DFT results

When cubic Cs2TlScBr6 (No. 225) is calculated with r2SCAN+rVV10, the shear modulus is 7 GPa and the Young's modulus is 19 GPa.
When rhombohedral Ti3As2Te2 (No. 166) is calculated with linear response in PBEsol, the electron-phonon coupling λ is 0.41.
When tetragonal LiCoAs (No. 129) is calculated with r²SCAN, the shear modulus is 42.7 GPa and the Young's modulus is 107 GPa.
We ran r²SCAN on Sr2Fe2O5 (Ima2) and found that its density is 5.02 g/cm³, its energy above competing phases is -12 meV/atom and its cohesive energy is 5.40 eV/atom.